Q: What does LDA give for monoclinic MnZnBr$_{4}$ in P2/m, No. 10 (remark: doubtful)?
A: The m$_{h}$* (harmonic average over directions) is 1.147 m_0.

Task: estimate the MACE-MPA-0 (machine-learned potential) result for cubic Ac$_{2}$ZnSn in Fm$\bar{3}$m, No. 225 (ε$_{biax}$ = -0.5% in the (001) plane).
Answer: min. optical phonon freq. at Γ (imag. as negative) 71.20 cm-1

Task: estimate the GGA-PBE result for Ga6AlN7 in C2/m (remark: without LO-TO splitting).
Answer: highest phonon wavenumber at q = 0 (without LO–TO splitting) 615 cm-1

Task: estimate the PW91 result for cubic MnZn$_{3}$ in Pm$\bar{3}$m, No. 221 (remark: not the ground state).
Answer: density of states N(E) averaged over approximately E$_{F}$ ± 0.2 eV 0.541 states/eV per atom, average Fermi velocity 5.340 10⁵ m/s, spin polarisation of the electronic states near the Fermi level -30.41 % and maximum spin magnetic moment on a single atom 2.879 Bohr magnetons
When MnZn3 (α) is measured, the ordered moment is 2.5 μB (for Mn, neutron diffraction).

Q: What does GGA-PBEsol give for AlB2-type NbB2 in P6/mmm?
A: The lattice parameter a is 3.097 Å, the cell parameter along the c axis is 3.285 Å, the D$_{calc}$ is 6.972 g/cc and the avg. NN distance r$_{NN}$ is 2.001 Å.
As measured, NbB2 (P6/mmm) has a = 3.089, c = 3.3 Å (ε, AlB2 type) and a density of 7000 kg/m³, or 7 g/cm³ (hexagonal).

Task: estimate the GGA-PBE result for Nb2AsP in Cm (+0.8% uniaxial strain along [100]).
Answer: density of states N(E) averaged over approximately E$_{F}$ ± 0.4 eV 0.294 states/eV per atom, elastic strain energy 0.521 meV atom⁻¹ and uniaxial normal stress (compression negative) 1.436 GPa

Q: What does GGA-PBEsol give for tetragonal CuF$_{2}$ in P4$_{2}$/mnm, No. 136 (ε$_{biax}$ = -2.4% in the (001) plane)?
A: The strain component in the direction normal to (001) is 2.969 %.

Q: What does GGA-PBEsol give for BiFeS3 in R3m?
A: The density of states N(E) averaged over approximately E$_{F}$ ± 0.2 eV is 0.725 states/eV per atom, the spin polarisation of the electronic states near the Fermi level is -55.03 % and the maximum spin magnetic moment on a single atom is 2.266 Bohr magnetons.

Task: estimate the revPBE result for orthorhombic CoFe in Cmmm, No. 65 (ε$_{biax}$ = -1% in the (001) plane).
Answer: density of states N(E) averaged over approximately E$_{F}$ ± 0.2 eV 0.792 states/eV per atom, spin polarisation of the electronic states near the Fermi level -61.66 %, maximum spin magnetic moment on a single atom 2.655 Bohr magnetons, elastic strain energy 2.847 meV atom⁻¹ and average in-plane normal stress (+ tensile, − compressive) -4.052 GPa
In experiments on unstrained CoFe (Pm-3m), the ordered moment is 2.9 μB (for Fe, ordered alloy, neutron diffraction and magnetometer).

Q: What does LDA give for Ni3Al4 in C2/m?
A: The density of states N(E) averaged over approximately E$_{F}$ ± 0.2 eV is 0.480 states/eV per atom.

Q: What does GGA-PBEsol give for orthorhombic NaAgH$_{2}$O$_{2}$ in Pma2, No. 28?
A: The calculated E$_{gap}$ is 1.34 eV.

Task: estimate the GGA-PBEsol result for monoclinic Co$_{6}$Pd in C2/m, No. 12 (ε$_{biax}$ = -2.4% in the (001) plane).
Answer: density of states N(E) averaged over approximately E$_{F}$ ± 0.2 eV 1.047 states/eV per atom, spin polarisation of the electronic states near the Fermi level -73.01 %, maximum spin magnetic moment on a single atom 1.676 Bohr magnetons and average in-plane normal stress (+ tensile, − compressive) -8.806 GPa

Q: What does HSE06@PBE give for monoclinic ZnWO$_{4}$ (uniaxial [100] strain of +1.5%)?
A: The calculated min. direct gap is 4.807 eV.

Task: estimate the GGA-PBE result for monoclinic ZrTiPt$_{2}$Si$_{4}$ in Pm, No. 6 (ε$_{biax}$ = -1.5% in the (010) plane).
Answer: longest Pt–neighbour distance in the first coordination sphere 2.679 Å and strain component in the direction normal to (010) 1.665 %

Task: estimate the Stillinger-Weber (force field) result for Cd6SSe2Te3 in Cm (-1.5% biaxial strain in the (001) plane).
Answer: mean atomic volume 29.6 Å³/atom

Q: What does GGA-PBE give for hexagonal Sc$_{2}$Ni$_{2}$N$_{3}$Br$_{3}$ in P$\bar{6}$m2, No. 187?
A: The D$_{calc}$ is 4.817 g/cc, the avg. NN distance r$_{NN}$ is 2.217 Å, the lattice parameter a is 3.667 Å, the cell parameter along the c axis is 14.48 Å and the first-shell ⟨d⟩ at the Br site is 2.619 Å.

Task: estimate the SevenNet-0 (machine-learned potential) result for orthorhombic CoAuSi$_{2}$ in Pmn2$_{1}$, No. 31 (uniaxial [100] strain of -1.2%) (remark: doubtful: it relaxed to a cell whose proportions differ from the given one's by over 8%).
Answer: mean atomic volume 14.2 Å³/atom

Task: estimate the GGA-PBEsol result for ScBiMn2O6 in R3 (+2.4% uniaxial strain along [0001]).
Answer: lattice parameter a 5.302 Å, cell parameter along the c axis 14.16 Å, D$_{calc}$ 6.643 g/cc, avg. NN distance r$_{NN}$ 2.019 Å, shortest Sc–neighbor distance in the first coordination shell 2.110 Å and longest Sc–neighbour distance in the first coordination sphere 2.169 Å

Q: What does PET-MAD-S 1.6 (machine-learned potential) give for orthorhombic ScTi$_{3}$C$_{4}$ in Cmmm, No. 65 (ε$_{biax}$ = +1.5% in the (010) plane)?
A: The elastic strain energy is 7.329 meV atom⁻¹ and the average in-plane normal stress (+ tensile, − compressive) is 6.967 GPa.

Q: What does GGA-PBE give for orthorhombic SrAl$_{2}$TiO$_{6}$ in Imm2, No. 44 (ε$_{biax}$ = -1% in the (010) plane)?
A: The elastic strain energy is 2.164 meV atom⁻¹ and the average in-plane normal stress (+ tensile, − compressive) is -3.129 GPa.

Q: What does GGA-PBE give for hexagonal TiCoSi in P$\bar{6}$2m, No. 189 (ε$_{biax}$ = +0.5% in the (0001) plane) (remark: without LO-TO splitting)?
A: The highest phonon wavenumber at q = 0 (without LO–TO splitting) is 432 cm-1.

Q: What does GFN1-xTB (tight binding) give for monoclinic Al$_{6}$P$_{4}$SbAs in Pm, No. 6 (remark: without LO-TO splitting)?
A: The highest phonon wavenumber at q = 0 (without LO–TO splitting) is 424 cm-1.

Q: What does GGA-PBEsol give for rhombohedral Ti$_{3}$HfCN$_{3}$ in R3m, No. 160 (ε$_{biax}$ = +1.5% in the (0001) plane)?
A: The density of states N(E) averaged over approximately E$_{F}$ ± 0.2 eV is 0.353 states/eV per atom, the elastic strain energy is 7.434 meV atom⁻¹ and the average in-plane normal stress (+ tensile, − compressive) is 7.764 GPa.

Q: What does PBE+D3(BJ) give for hexagonal Ga$_{2}$SeS in P$\bar{6}$m2, No. 187 (uniaxial [1$\bar{1}$00] strain of -1.6%)?
A: The lattice parameter a is 3.655 Å, the cell parameter along the c axis is 15.70 Å, the D$_{calc}$ is 4.535 g/cc, the avg. NN distance r$_{NN}$ is 2.407 Å, the shortest Se–neighbor distance in the first coordination shell is 2.448 Å and the longest Se–neighbour distance in the first coordination sphere is 2.456 Å.

Task: estimate the TPSS result for trigonal Hf$_{2}$NbO$_{6}$ in P$\bar{3}$m1, No. 164.
Answer: density of states N(E) averaged over approximately E$_{F}$ ± 0.2 eV 0.682 states/eV per atom

Task: estimate the GGA-PBEsol result for orthorhombic CrNbS$_{4}$ in Cmmm, No. 65.
Answer: mean atomic volume 18.3 Å³/atom

Q: What does GGA-PBEsol give for tetragonal KAuRe$_{2}$O$_{8}$ in I$\bar{4}$, No. 82?
A: The D$_{calc}$ is 6.819 g/cc, the avg. NN distance r$_{NN}$ is 1.880 Å, the lattice parameter a is 5.542 Å, the cell parameter along the c axis is 11.68 Å and the K-site bond length averaged over the 4 nearest neighbours is 2.627 Å.

Q: What does GGA-PBE give for rhombohedral CuGaTe$_{2}$ in R$\bar{3}$m, No. 166?
A: The mean atomic volume is 23.0 Å³/atom.

Q: What does revTPSS give for cubic ScCd$_{3}$Ag$_{4}$ in Im$\bar{3}$m, No. 229?
A: The density of states at the Fermi level is 0.488 states/eV per atom.

Task: estimate the GW (G0W0 from PBE) result for trigonal ScAl$_{3}$N$_{4}$ in P3m1, No. 156 (P = 4 GPa).
Answer: calculated min. direct gap 4.465 eV

Task: estimate the r2SCAN+rVV10 result for a nanosheet of Ge$_{2}$SeTe (uniaxial strain ε$_{yy}$ = +1%, y in-plane and ⊥ shortest lattice vector).
Answer: E$_{vac}$ − E$_{VBM}$ 4.34 eV

Task: estimate the LAK result for Hf2NbNiSi4 in Pm.
Answer: calculated E$_{gap}$ 0.00 eV